DFT results

With r²SCAN+rVV10, we obtain for Fe1 Ge1 Sc1 Se5 (P1̄, #2) a volume per atom of 26 Å3/atom.